DFT results

Formula & System & Theory & IP [eV] \\
\hline
Se2 Sn1 & 2D form, +1.5% in-plane biaxial strain & PBE & 6.17 \\
Sb2Te3 & sheet, +3% biaxial strain in its plane & PBEsol & 5.15 \\
HfZrO4 & sheet, -1% uniaxial strain in its plane, at right angles to a shortest lattice vector & PBEsol & 7.93 \\
O1 Pb1 & 2D form, uniaxially strained in-plane by +3%, normal to a shortest lattice vector, remaining dimensions unchanged & PBE & 4.44 \\